DFT results

Q: What does r2SCAN+D3(BJ) give for an I-for-Te substitution in TiSTe (P2/m) (1 of 8 replaced)?
A: The density of states within about 0.4 eV of the Fermi level is 0.427 states/eV per atom.

Q: What does PBEsol give for a neutral Ge vacancy defect (site 1 of 4) in FeLa2Ge4 (Amm2) (supercell of 35 atoms)?
A: The density of states within about 0.4 eV of the Fermi level is 0.712 states/eV per atom, the spin polarisation near the Fermi level is -17.55 %, the net spin moment of the cell is 7.532 μB and the largest spin moment on one atom is 1.544 μB.

Task: estimate the SG4 result for a Ni-for-Sn substitution in Sn2Rh (I4/mcm) (1 of 16 replaced).
Answer: density of states within about 0.4 eV of the Fermi level 0.491 states/eV per atom

Q: What does OFR2 give for A15 Cr3Si?
A: The density of states within about 0.4 eV of the Fermi level is 0.672 states/eV per atom.

Q: What does HSE12s give for Nb2Mn3Ge (R-3m)?
A: The density of states within about 0.4 eV of the Fermi level is 0.565 states/eV per atom, the spin polarisation near the Fermi level is 1.29 % and the largest spin moment on one atom is 4.281 μB.

Task: estimate the r2SCAN+SOC result for ordered Ta1.5Nb0.5Mo (P4/mmm).
Answer: density of states within about 0.4 eV of the Fermi level 0.960 states/eV per atom

Q: What does r²SCAN give for a neutral Mo vacancy defect (site 1 of 2) in AlMo4GeC2 (P-6m2) (supercell of 32 atoms)?
A: The density of states within about 0.4 eV of the Fermi level is 0.519 states/eV per atom.

Task: estimate the PBEsol result for a neutral Al-on-Rh antisite (12-fold site) in AlRh3 (P4/mbm) (supercell of 32 atoms).
Answer: density of states within about 0.4 eV of the Fermi level 0.802 states/eV per atom

Task: estimate the LDA result for GaCo3Sc2 (R-3m).
Answer: density of states within about 0.4 eV of the Fermi level 1.231 states/eV per atom

Q: What does r2SCAN+SOC give for a neutral P vacancy defect (6-fold site) in V6HfP4 (P-6m2) (supercell of 33 atoms)?
A: The density of states within about 0.4 eV of the Fermi level is 0.779 states/eV per atom.

Task: estimate the TASK result for La4Pt3Au (Pm-3m).
Answer: density of states within about 0.4 eV of the Fermi level 0.437 states/eV per atom

Q: What does PBEsol give for a neutral Hf vacancy (next to 6 Hf, 4 Ir and 4 Zn) in Hf4IrZn3 (Pmmm) (32-atom cell)?
A: The density of states within about 0.4 eV of the Fermi level is 0.546 states/eV per atom.

Task: estimate the HSE06 result for a neutral native Mg interstitial in Cu6MgSi2 (P4/mmm) (supercell of 36 atoms).
Answer: density of states within about 0.4 eV of the Fermi level 0.220 states/eV per atom

Q: What does LDA give for a neutral Hf vacancy defect in MoTa2HfC4 (I-4m2) (supercell of 32 atoms)?
A: The density of states within about 0.4 eV of the Fermi level is 0.263 states/eV per atom.

Task: estimate the AM05 result for Cr substituting for Mn in HfMnPd6 (P63/mmc) (25% Cr).
Answer: density of states within about 0.4 eV of the Fermi level 0.718 states/eV per atom, spin polarisation near the Fermi level 21.75 %, net spin moment of the cell 13.98 μB and largest spin moment on one atom 3.748 μB

Task: estimate the LDA result for Lu substituting for W in WAlO4 (Cmmm) (1 in 4) (remark: doubtful: the average over energy may be far from the value at the Fermi level itself, and can even change the other way).
Answer: density of states within about 0.4 eV of the Fermi level 0.136 states/eV per atom